DFT results

When Ca3SbBr2Cl (P4/mmm, no. 123) is calculated with r²SCAN, the hole effective mass (harmonic mean over directions) is 0.382 m_0, the Γ-point frequency of the computational cell's topmost phonon branch is 242.7 cm-1 and the energy relative to the composition-weighted average of Ca3SbBr3 and Ca3SbCl3 in their Pm-3m forms is 2.630 meV per atom.
When Cd4SbAs3Br4 (Cm) is calculated with MS1, the hole effective mass (harmonic mean over directions) is 0.890 m_0.
When Ag2RbPS4 (I-42m, no. 121) is calculated with r²SCAN+SOC, the hole effective mass (harmonic mean over directions) is 0.616 m_0.
When Pb5SSe3Te (I4mm, no. 107) is calculated with PBEsol (remark: doubtful: the gap is so narrow that the bands may be inverted), the hole effective mass (harmonic mean over directions) is 0.170 m_0.
When Mg2Zn3Se3TeS (Cm) is calculated with TASK (remark: doubtful), the hole effective mass (harmonic mean over directions) is 0.656 m_0.
We ran r²SCAN on Au2SnSSe2 (Cmc21) and found that its hole effective mass (harmonic mean over directions) is 0.937 m_0.
We ran LDA on Bi2SO6 (Ccce) (remark: doubtful) and found that its hole effective mass (harmonic mean over directions) is 1.787 m_0.
We ran PBEsol on InAl2As2Sb (P3m1, no. 156) and found that its hole effective mass (harmonic mean over directions) is 0.118 m_0, its Hill-averaged shear modulus G_H is 30.63 GPa, its VRH Young's modulus is 78.38 GPa, its elastic modulus C11 is 105.6 GPa and its elastic modulus C12 is 38.37 GPa.
When Tl2LiAgThO4 (Cm) is calculated with r²SCAN+D4, the hole effective mass (harmonic mean over directions) is 0.720 m_0.
When Sc4Ga3N7 (R3m, no. 160) is calculated with PBEsol, the hole effective mass (harmonic mean over directions) is 0.646 m_0, the Hill-averaged shear modulus G_H is 126.6 GPa, the VRH Young's modulus is 318.1 GPa, the elastic modulus C11 is 427.5 GPa and the elastic modulus C12 is 129.8 GPa.
When Ge2STeSe2 (Cm, no. 8) is calculated with rVV10 (remark: doubtful: the gap is so narrow that the bands may be inverted), the hole effective mass (harmonic mean over directions) is 1.475 m_0.
We ran PBEsol on LiIrS2 (P63/mmc, no. 194) and found that its hole effective mass (harmonic mean over directions) is 1.136 m_0.
When Cs6OPo2 (P-3m1, no. 164) is calculated with PBEsol, the hole effective mass (harmonic mean over directions) is 0.937 m_0, the Hill-averaged shear modulus G_H is 7.01 GPa, the VRH Young's modulus is 17.84 GPa, the elastic modulus C11 is 26.12 GPa and the elastic modulus C12 is 7.82 GPa.
When K2ScBO4 (I-4, no. 82) is calculated with optPBE-vdW, the hole effective mass (harmonic mean over directions) is 2.206 m_0.
We ran TASK on Al3P2As (P3m1, no. 156) and found that its hole effective mass (harmonic mean over directions) is 0.359 m_0.
When CsNaPH (P3m1, no. 156) is calculated with PBEsol (remark: doubtful), the hole effective mass (harmonic mean over directions) is 1.587 m_0.
When NaPtPS2O2 (Ima2, no. 46) is calculated with EV93 (remark: doubtful), the hole effective mass (harmonic mean over directions) is 2.995 m_0.
When RbSnAs (R3m, no. 160) is calculated with MVS, the hole effective mass (harmonic mean over directions) is 0.396 m_0.
We ran rev-vdW-DF2 on MgAl2Te4 (R-3m) and found that its hole effective mass (harmonic mean over directions) is 1.005 m_0, its Hill-averaged shear modulus G_H is 14.72 GPa, its VRH Young's modulus is 37.50 GPa, its elastic modulus C11 is 63.20 GPa and its elastic modulus C12 is 24.92 GPa.
We ran TASK on B5Bi2As2Sb (R3m, no. 160) and found that its hole effective mass (harmonic mean over directions) is 0.149 m_0.
We ran r²SCAN on Y2SnS4 (C2/m, no. 12) and found that its hole effective mass (harmonic mean over directions) is 0.592 m_0.
When α-KHF2 (I4/mcm) is calculated with LAK (remark: doubtful), the hole effective mass (harmonic mean over directions) is 4.871 m_0.
We ran PBEsol on Cs6OSe2 (P-3m1, no. 164) (remark: doubtful) and found that its hole effective mass (harmonic mean over directions) is 1.238 m_0.
We ran optB86b-vdW on InB4PAs4 (I-4, no. 82) and found that its hole effective mass (harmonic mean over directions) is 0.275 m_0.
We ran PBEsol on MgGa2SeSTe2 (P1, no. 1) and found that its hole effective mass (harmonic mean over directions) is 0.286 m_0, its Hill-averaged shear modulus G_H is 17.74 GPa, its VRH Young's modulus is 45.33 GPa, its Γ-point frequency of the computational cell's topmost phonon branch is 323.7 cm-1, its energy relative to the composition-weighted average of MgGa2S2Te2 and MgGa2Se2Te2 in their C2 forms is 0.585 meV per atom and its ν_H is 0.277.
We ran PBEsol on PbGaAlSe4 (P4/nbm) and found that its hole effective mass (harmonic mean over directions) is 0.363 m_0, its Hill-averaged shear modulus G_H is 20.41 GPa, its VRH Young's modulus is 51.92 GPa, its elastic modulus C11 is 55.78 GPa and its elastic modulus C12 is 28.25 GPa.
When InGa2BAsP3 (Cm, no. 8) is calculated with LDA (remark: doubtful: the gap is so narrow that the bands may be inverted), the hole effective mass (harmonic mean over directions) is 0.146 m_0.
When Sn2Ge2STe3 (R3m, no. 160) is calculated with LDA (remark: doubtful), the hole effective mass (harmonic mean over directions) is 0.105 m_0.
We ran r²SCAN on KNaAsH (P3m1, no. 156) and found that its hole effective mass (harmonic mean over directions) is 0.929 m_0.
When SrAl2S4 (I422) is calculated with r²SCAN (remark: doubtful: two programs disagree under PBEsol), the hole effective mass (harmonic mean over directions) is 1.381 m_0.
We ran TASK on Mg3BN3 (magnesium boron nitride) (P4/mmm, no. 123) (initialized in the P4/mmm phase) (remark: doubtful) and found that its hole effective mass (harmonic mean over directions) is 1.013 m_0.
When Mg2HgZnSe4 (P3m1, no. 156) is calculated with r²SCAN, the hole effective mass (harmonic mean over directions) is 0.332 m_0.